Simulation summary

Task: estimate the rev-vdW-DF2 result for RuCl4 adsorbed on Al-terminated RuAl(100) precovered with 5.6 Cl per nm² (1.07 nm² cell) (remark: the search may have missed a lower arrangement of the layer).
Answer: net Bader charge on the adsorbate -2.48 e, work function change on adsorption -0.13 eV and highest harmonic wavenumber of the adsorbate 324 cm-1

Q: What does PBEsol on HSE06 geometries give for the complex formed by substitutional N on the O site and substitutional Ge on the La site in hexagonal La2O3 (P-3m1) (charge +1, spin 1/2, on the O site with 4 La at a mean 2.39 Å, about C1 symmetry, nucleus: Ge with 3 O at 1.78 to 1.82 Å and 1 N at 1.83 Å, part of the defect, 1.83 Å from the atom with the most spin) (remark: this charge is never the stable one)?
A: The quadrupole coupling eQVzz/h of ⁷³Ge is -37.7 MHz and the net spin on the atom (in its Voronoi cell) is 0.002 electrons.

Q: What does PW6B95-D3(BJ)//ωB97X-D3(BJ) give for the reactant-complex minimum on the gas-phase potential energy surface for the oxidative addition Pt(CH3)2(CO) + HBr → PtH(CH3)2Br(CO) (spin-zero state) (remark: not checked against measurements)?
A: The enthalpy at 298 K relative to the separated reactants is -42.9 kJ/mol.

Q: What does HSE06 ΔSCF on r2SCAN+rVV10 geometries give for a C atom (bonded to 3 H and Al) of intact adsorbed AlMe3 on AlN(0001) with 3/4 ML of F (1 ML = one per top-layer Al atom) (areal coverage of 1.00 per square nanometer) (remark: not checked against measurements; the slab has an unscreened polarization field; a bond of the surface opens)?
A: The core-level C 1s binding-energy shift (relative to C bonded to 3 H and Al in gaseous AlMe3) is -0.20 eV.

Q: What does rev-vdW-DF2 give for Hf(MeCp)2Me(OMe) adsorbed on bare β-Mo2N(001) (associative (non-dissociative) adsorption at 0.69 nm⁻²) (remark: partly dissociated, with a bond stretched by over 18%; the surface is metastable, as it has a lower form)?
A: The shortest bond from adsorbate Hf to surface Mo is 2.92 Å.

Q: What does DD-RSH-CAM give for substitutional Gd on the Ge site in rutile GeO2 (P42/mnm) (remark: this method missed its lab check on levels)?
A: The zero phonon line (electron capture at charge 0) is 3.60 eV, the relaxation energy (electron capture at charge 0) is 1.54 eV, the mean phonon energy (electron capture at charge 0) is 60 meV, the lower bound on the Huang Rhys factor (electron capture at charge 0) is 25.7, the classical barrier to nonradiative capture (electron capture at charge 0) is 0.69 eV and the emission peak if radiative (electron capture at charge 0) is 2.06 eV.

Q: What does vdW-DF2 give for AlMe2(OiPr) adsorbed on bare θ-TaN(0001), ending in Ta (coverage 1.12 per nm², intact) (remark: the surface is metastable, as it has a lower form; at best metastable, as a reacted form is lower in r2SCAN+rVV10)?
A: The shortest bond from adsorbate O to surface Ta is 2.11 Å.

Q: What does DFT-r2SCAN give for a Si dangling bond (backed by two Si and one O) near the interface of HfO2/SiO2 on Si(001) (model 2) (0.5 Å into the Si from interface 1, the upper (001) face of Si against SiO2, total charge -1, reaction: Si-H + H in a bond of the channel → bare Si + H2) (remark: one path at one site in one model; the bonds that change differ from those named; an end point may not be fully relaxed; the same calculation in HSE06 missed its lab check)?
A: The energy of the transition state relative to the neutral dangling bond alone, H2 in the gas and an electron at the conduction edge of Si is 1.09 eV.

Task: estimate the rev-vdW-DF2 result for the band of the rock of CH3 bonded to Si (mixed with the bend of OH bonded to two Al; 4 modes per cell) at the reacting site before the step O-H* + O-SiMe2(NMe2)* → (O)2SiMe2* + HNMe2 (earlier: SiMe2(NMe2)2 binds at O-H and loses NMe2 as HNMe2) on hydroxylated (0001) surface of α-Al2O3 at a bridging OH coverage of 15.3 nm⁻² (simulation cell of 1.4 nm²) (remark: such values missed their lab check in r2SCAN+rVV10).
Answer: harmonic wavenumber (intensity-weighted mean) 785 cm-1

Task: estimate the r2SCAN+rVV10//rev-vdW-DF2 result for the decomposition of surface-bound CH3OH to surface-bound CH2OH and H on Ru(0001) with 11.8 coadsorbed F atoms per nm² (A = 1.02 nm²) (remark: the same calculation in rev-vdW-DF2 missed its lab check on clean surfaces' barriers; the layer rearranges into a higher form than its reference, and a lower one may exist; the barrier may be too high, as the path starts above the reactants' lowest state).
Answer: reverse activation barrier from the separately adsorbed products 0.17 eV

Task: estimate the RPBE on r2SCAN geometries result for an Ga atom occupying an W site in amorphous Ni55W45 (site-averaged) (remark: not checked against measurements; a learned potential made the glass; only 1 site gave a value; sites were chosen for an easy hop of the host's atom).
Answer: binding energy to a neighbouring W vacancy (positive if they attract) 0.03 eV

Q: What does PBEsol ΔSCF on HSE06 geometries give for an N atom (bonded to 4 Ga at 1.95 to 1.97 Å; 3.2 Å from the defect's centre; 3.5 Å into the GaN from the interface) at an N vacancy (charge 0; spin moment 1 μB; 4.4 Å into the GaN from the interface) in a stack of SiO2-covered GaN(1-100) (remark: atoms' shifts narrowly missed their lab check; one small model of the interface; the mean of any spin-split line)?
A: The core-level N 1s binding-energy shift (relative to the mean line inside the GaN without the defect) is -0.09 eV.